{"compound": "MgPt₆Bi", "space_group": "#123", "system": "neutral interstitial Mg (Mgᵢ), 32-atom supercell, referenced to the pure elements", "method": "HSE06", "remark": "doubtful: it includes the strain energy of another functional's geometry", "ΔEf [eV]": 2.28}
{"compound": "Zr₃TiTa₆Si₈", "space_group": "#1", "method": "r2SCAN", "mean separation ⟨d⟩ between zirconium and its 12 closest neighbors [Å]": 3.011}
{"compound": "Pb₂CdSnTe₄", "space_group": "#160", "system": "(11-20) slab, 8.9 Å thick film", "method": "PBEsol", "ionization energy [eV]": 4.65}
{"compound": "ScMnFe₂C", "space_group": "#123", "system": "P replacing C (P_C), 1 out of 8", "method": "PBEsol", "lattice parameter a [Å]": 3.844, "cell length c [Å]": 3.837, "mean dopant-site bond length (CN = 6) [Å]": 2.067, "relative change in mean atomic volume [%]": 3.109}
{"compound": "Ga₇N₂P₄As", "space_group": "#8", "system": "Sb replacing P (Sb_P) (site 1 of 4), 1 out of 12", "method": "r2SCAN", "lattice parameter a [Å]": 6.456, "b [Å]": 3.729, "cell length c [Å]": 21.43, "mean dopant-site bond length (CN = 4) [Å]": 2.526, "relative change in mean atomic volume [%]": 1.983}
{"compound": "Cu3NbSe3Te", "space_group": "R3m", "system": "S substituting for Te, 1 in 4", "method": "DD-RSH-CAM", "theoretical largest energy gap near the Fermi level [eV]": 2.169, "theoretical occupied-unoccupied gap [eV]": 2.169}
{"compound": "Ti₃C₂O", "space_group": "#12", "system": "vanadium replacing Ti (site 1 of 2), 1 out of 18", "method": "HSEsol", "electronic density of states near the Fermi level (within about 0.4 eV) [states/eV per atom]": 0.248}
{"compound": "Mg₂BN₂Br", "space_group": "#15", "system": "(001) slab, 12.2 Å thick film", "method": "PBEsol", "ionization energy [eV]": 5.97}
{"compound": "CoNi2Te2", "space_group": "Ibam", "system": "(010) surface, 15.5 Å film", "method": "HSE06", "electronic density of states near the Fermi level (within about 0.2 eV) [states/eV per atom]": 0.368}
{"compound": "CaRuO₄", "space_group": "#80", "system": "neutral interstitial O (Oᵢ), 24 atoms/cell", "method": "r2SCAN", "net spin magnetisation per cell [μB]": 0.000, "largest local magnetic moment (spin contribution) [μB]": 0.913}
{"compound": "HfZrV2S8", "space_group": "C2/m", "system": "sheet, 1 layer", "method": "r²SCAN+D3(BJ)", "work function Φ [eV]": 6.24}
{"compound": "ScHf₂Zr₄", "space_group": "#166", "method": "BEEF-vdW", "remark": "doubtful: it includes the strain energy of another functional's geometry", "enthalpy of formation [eV/atom]": 0.01}